First-principles data

r²SCAN+rVV10 gives a surface Al atom (bonded to 3 N, and to Cl of the adsorbate; 1.8 Å below the adsorbate-free surface's top heavy atom) beside reacted AlCl3 (split into AlCl2 (on Al and F) and Cl (on Al)) on AlN (0001) face with adsorbed fluorine (F/top-layer Al atomic ratio = 0.75) (adsorbed at an areal density of 1.00/nm²) (remark: the slab has an unscreened polarization field; other products may be lower) a length of the shortest aluminum–nitrogen bond of 1.86 Å, a longest Al–N bond length of 1.89 Å and an Al–Cl bond length to the adsorbate of 2.30 Å.